DFT results

| compound | symmetry | system | method | result | experiment |
|---|---|---|---|---|---|
| monoclinic IrTeBr | C2/m | - | r²SCAN+rVV10 | magnetization M 0.00 Bohr magnetons per atom | - |
| FeCoSi | Immm | - | r2SCAN | magnetization M 1.00 Bohr magnetons per atom | - |
| KNi2Sb2 | C2/m | - | r2SCAN | formation energy from the elements -0.28 eV/atom | - |
| monoclinic NaLu2HF6 | C2 | - | HSE06 | calculated bandgap energy 6.79 eV | - |
| tetragonal Ni4P | P-421c | - | PBE | density 7.87 g/cm3; decomposition energy (negative if stable) 58 meV/atom; E_coh per atom 4.80 eV/atom; DOS(E_F) 0.95 per eV per atom | Ni4P (amorphous): density = 8.13 g/cm³ |
| GdY2H5 | I-4m2 | - | r2SCAN | site magnetic moment (max.) 6.92 μB; magnetization 0.00 T; magnitude of the spin polarisation of the Fermi-level density of states 0.0 %; lowest energy among non-FM spin configurations, referenced to FM -70 meV per magnetic atom | - |
| orthorhombic RuTaO4 | Cmmm | - | r2SCAN | V/N 11.3 Å^3/atom | - |
| LiLuSi2N4 | P21 | - | r2SCAN | V/N 11.1 Å^3/atom | - |
| tetragonal GaSnPN4 | I-4 | - | r2SCAN | V/N 12.5 Å^3/atom | - |
| cubic YCu4Sn | F-43m | - | r2SCAN | magnetization M 0.00 Bohr magnetons per atom | - |
| LiBiTe2 | R-3m | - | rev-vdW-DF2 | magnetization M 0.00 Bohr magnetons per atom | - |
| monoclinic Cs2PbBrF6 | C2/m | - | r²SCAN+rVV10 | density 4.82 g/cm3; E_coh per atom 3.54 eV/atom | - |
| cubic Rb2HfF6 | Fm-3m | - | r²SCAN+rVV10 | magnetization M 0.00 Bohr magnetons per atom | - |
| cubic Ag3SO4 | Fm-3m | - | LDA | magnetization M 0.00 Bohr magnetons per atom | - |
| rhombohedral Na6Fe(SO4)(OH)6 | R3 | - | r2SCAN | density 1.88 g/cm3; decomposition energy (negative if stable) 161 meV/atom; E_coh per atom 3.76 eV/atom | - |
| triclinic ordered Sn0.1Ge0.8Si0.1 | P1 | NSP calculation | r2SCAN | formation energy from the elements 0.03 eV/atom | - |